formula; symmetry; case; theory; remark; result
RuW3; P2/m; applied [010]–[100] shear of +1.2%; GGA-PBE; -; "density of electronic states g(E) within roughly 0.2 eV on either side of the Fermi level 0.876 states/eV per atom; Fermi-surface average of v_F 4.398 10⁵ m/s; E_strained − E_unstrained 0.760 meV atom⁻¹; shearing stress 1.335 GPa"
L12 InPt3; -; -; GGA-PBE; -; "density of electronic states g(E) within roughly 0.2 eV on either side of the Fermi level 0.765 states/eV per atom; Fermi-surface average of v_F 3.807 10⁵ m/s"
NbHfC2; P4/mmm; (100)-plane biaxial strain: +1.6%, cell clamped out of plane; r2SCAN meta-GGA; -; "density of electronic states g(E) within roughly 0.2 eV on either side of the Fermi level 0.292 states/eV per atom; Fermi-surface average of v_F 7.304 10⁵ m/s; E_strained − E_unstrained 12.60 meV atom⁻¹; mean in-plane normal stress in the tension-positive convention 10.46 GPa"
FeCoAgPb; F-43m; at 12 GPa; r2SCAN meta-GGA; doubtful; "density of electronic states g(E) within roughly 0.2 eV on either side of the Fermi level 0.595 states/eV per atom; DOS spin polarization near E_F -52.04 %"